Simulation summary

According to r²SCAN+U, monoclinic Ba₂CaCuCr₂F₁₄ (C2/c) (T = 300 K) has a frequency at which the normalised accumulated lattice thermal conductivity for 100 nm crystallites reaches 50% of 46 cm^-1 and a frequency at which the normalised accumulated lattice thermal conductivity for 100 nm crystallites reaches 90% of 231 cm^-1.